{"formula": "the gas-phase dissociative ionization e⁻ + RuMe(CO)2 → Ru(CO)2 + CH3⁺ + 2 e⁻", "xc": "ωB97M-V//ωB97X-D3(BJ)", "remark": "not checked against measurements", "minimum energy thermochemically required for the reaction at 0 K [eV]": 12.04}
{"formula": "gas-phase reaction e + BFBr → BBr + F⁺ + 2e", "xc": "B2GP-PLYP-D3(BJ)//ωB97X-D3(BJ)", "remark": "not checked against measurements", "minimum energy thermochemically required for the reaction at 0 K [eV]": 22.94}